{"formula": "β-gallium(III) oxide", "case": "nearest-neighbor N_{O}–S_{O} pair, charge +1, on the O site with 3 Ga at 1.84 to 1.94 Å, atom: S with 1 N at 1.73 Å and 3 Ga at 2.26 to 2.31 Å, part of the defect", "xc": "HSE06 ΔSCF on r²SCAN geometries", "remark": "such values missed their lab check, which had only other elements", "S 2p core-level binding energy shift relative to substitutional S on the O site in charge state 0 [eV]": 2.94}
{"formula": "amorphous gallium-zinc oxide (5:1 Ga:Zn)", "case": "Zn atom (bonded to 4 O at 1.89 to 2.01 Å) (the higher in coupling of 2 such), defect-free, quenched sample 5", "xc": "LAK on r²SCAN geometries", "remark": "such values missed their lab check; a learned potential made the glass", "⁶⁷Zn C_Q [MHz]": -12.9}
{"formula": "α-Al₂O₃ (0001) (hydroxylated, bridging OH: 15.3 nm⁻²)", "case": "C atom (bonded to 3 H and C; one of 8 alike) of intact adsorbed Ti(OiPr)4, coverage 0.73 per nm²", "xc": "PBEsol ΔSCF on r²SCAN+rVV10 geometries", "remark": "not checked against measurements", "core-level C 1s binding-energy shift (relative to C bonded to 3 H and C in gaseous Ti(OiPr)4) [eV]": -0.76}
{"formula": "Ga–As bond cleavage in Ga(OH)₂(H₂O)-AsH₂ (a cluster model of GaAs) by HCl in aqueous solution", "case": "3 further explicit waters, etchant at 1 mol/L, its parts already together, a path on which the metal first binds the new group", "xc": "PBE0-D3(BJ)/SMD//B3LYP-D4", "remark": "this method missed its lab check; the metal has fewer neighbors than in many solids, so may react far more easily than its film; the metal may hold too few waters; ωB97M-V's barriers on metals are below measured ones", "free energy of activation ΔG_act (25 °C, max. rise from reactants or any prior minimum) [kJ mol⁻¹]": 71.7, "log₁₀(k_TST/s⁻¹) per bond (25 °C, [preassociated etchant] = 1 M)": 0.2}